Computed values

We ran LDA on Ag3CuMg2 (R-3m, No. 166) and found that its energy of formation is -0.10 eV per atom. We ran r2SCAN on Bi3Cu4S8Sb (Pm, No. 6) and found that its energy of formation is -0.37 eV per atom. We ran PET-OMat-S (machine-learned potential) on Pt6SeS5Te6 (P31m) (remark: doubtful: it includes the strain energy of another functional's geometry) and found that its energy of formation is -0.32 eV per atom. We ran PBEsol on C2SiW (R3m, No. 160) and found that its energy of formation is 0.30 eV per atom. When scheelite-type AgO4Re is calculated with SevenNet-0 (machine-learned potential), the energy of formation is -1.28 eV per atom. In the lab, it shows a formation enthalpy of -736.38 kJ/mol. We ran LDA on MoO3 (P4/nmm) and found that its energy of formation is -2.29 eV per atom. Measurements on MoO3 (molybdite, Pnma) find a formation enthalpy of -745.2 kJ/mol, or -1.931 eV/atom (298 K). When MgZn4O5 (R3m) is calculated with PBEsol, the energy of formation is -1.72 eV per atom. We ran PBEsol on CIn2Te (R3m, No. 160) and found that its energy of formation is 0.50 eV per atom. When Pd4S3Te5 (R3, No. 146) is calculated with MACE-MPA-0 (machine-learned potential), the energy of formation is -0.25 eV per atom. We ran PBEsol on SrCH2O3Cl (C2/m, No. 12) and found that its energy of formation is -1.76 eV per atom. We ran PBE on TaTi (Cmmm, No. 65) (remark: doubtful: it includes the strain energy of another functional's geometry) and found that its energy of formation is 0.08 eV per atom. When AlN3Sc2 (P-3m1, No. 164) is calculated with PBE, the energy of formation is -1.62 eV per atom. When C2CrSc (P6_3/mmc, No. 194) is calculated with PBE, the energy of formation is -0.42 eV per atom. We ran PBE on Si4TaTi (Amm2, No. 38) (remark: doubtful: it includes the strain energy of another functional's geometry) and found that its energy of formation is -0.41 eV per atom. We ran vdW-DF-C09 on CdLiO2 (R-3m, No. 166) (remark: doubtful: it includes the strain energy of another functional's geometry) and found that its energy of formation is -1.28 eV per atom. We ran rev-vdW-DF2 on a 2D sheet of GeSeSnTe (P2_1/m, No. 11) (1 layer thick) and found that its energy of formation is -0.08 eV per atom. We ran PET-OMAD-S (machine-learned potential) on C2SiZr (P6_3mc, No. 186) and found that its energy of formation is 0.01 eV per atom. When HfSnS4 (Imma) is calculated with PET-OMat-S+D3(BJ) (machine-learned potential), the energy of formation is -1.07 eV per atom. When rock-salt RbBr (Fm-3m) is calculated with r2SCAN (remark: doubtful: it includes the strain energy of another functional's geometry), the energy of formation is -2.09 eV per atom. Experimentally, it has a formation enthalpy of -93.5 kcal/mol (298 K). We ran PBEsol on Al5P2As3 (Cm) and found that its energy of formation is -0.49 eV per atom. We ran PBE on epsilon-NTa (P-62m, No. 189) and found that its energy of formation is -1.20 eV per atom. As measured, NTa (phase not stated) has a formation enthalpy of -58.2 kcal/mol (298 K). When YScIn2Al8N12 (Cm) is calculated with PBEsol (remark: doubtful: it includes the strain energy of another functional's geometry), the energy of formation is -1.22 eV per atom. We ran PBE+D2 on Al3NP2 (P3m1, No. 156) (remark: doubtful: it includes the strain energy of another functional's geometry) and found that its energy of formation is -0.65 eV per atom. When chalcopyrite CuInSe2 is calculated with LDA (remark: doubtful: it includes the strain energy of another functional's geometry), the energy of formation is -0.36 eV per atom. Measurements on it find a formation enthalpy of -200 kJ/mol. When Co2NiSi6 (Immm) is calculated with PBE (remark: doubtful: it includes the strain energy of another functional's geometry), the energy of formation is -0.44 eV per atom. We ran MS2 on Hf3O8Ti (I-42m, No. 121) (remark: doubtful: it includes the strain energy of another functional's geometry) and found that its energy of formation is -3.56 eV per atom. When Sc2InN3 (P-3m1) is calculated with MACE-MPA-0 (machine-learned potential), the energy of formation is -1.19 eV per atom. When a 2D sheet of NiSe (P4/nmm, No. 129) (1 layer thick) is calculated with MACE-MPA-0 (machine-learned potential) (remark: doubtful: it includes the strain energy of another functional's geometry), the energy of formation is -0.14 eV per atom. When a 2D sheet of Sb2SeTe2 (R3m, No. 160) (1 layer thick) is calculated with PBE+D3(BJ), the energy of formation is -0.07 eV per atom. We ran LDA on AlGaO3 (Pm) (remark: doubtful: it includes the strain energy of another functional's geometry) and found that its energy of formation is -2.67 eV per atom. When orthorhombic LaO3Sc (Pnma, No. 62) is calculated with SevenNet-l3i5 (machine-learned potential), the energy of formation is -3.54 eV per atom. When epsilon-Ag3Sn is calculated with PBE (remark: doubtful: it includes the strain energy of another functional's geometry), the energy of formation is 0.00 eV per atom. In experiments on it, the formation enthalpy is -16.8 kJ/mol (298 K).